Calculated properties

- shorted capacitor of wurtzite Al0.67Sc0.33N (0001) on Mo(110) and under Ru(0001), 8 cation planes thick, ordered alloy with zigzag chains of the rarer cation, bcc Mo and hcp Ru strained to fit the film, abrupt single-domain model, at the top electrode: LDA on r²SCAN+rVV10 geometries (remark: the same calculation in r2SCAN+rVV10 missed its lab check; includes any change in the interface's bonding) change in the interfacial barrier E_C − E_F on ferroelectric switching (P away from minus toward the electrode) -0.06 eV
- MoO2(acac)2/O2 thermal ALD process for Mo on Mo(321), doses: 10 Pa for 2 s then 100 Pa for 10 s, with 5 s purges, acac: acetylacetonate: a mean-field microkinetic model on optB88-vdW//rev-vdW-DF2 (worse than guessing on published processes) (remark: this model missed its lab check; every site acts as a step edge in the model; the precursor already loosens a ligand as it lands; the model has no sink for the precursor's carbon, so any that stays limits growth; saturation is unsure, as dense layers rebuild the surface; no growth of Mo, with solid MoO2 favoured; that may be false, as this functional puts deposition too far uphill) net per-cycle Mo growth at 100 °C 0.00 atoms/nm², net per-cycle Mo growth at 400 °C 0.00 atoms/nm²